[mBEEF] Zr6N6TeS2 (P-31m) (remark: doubtful: it includes the strain energy of another functional's geometry): energy of mixing ΔE_mix (reference states: Zr2N2Te and Zr2N2S, both in space group P-3m1) = 41.88 meV per atom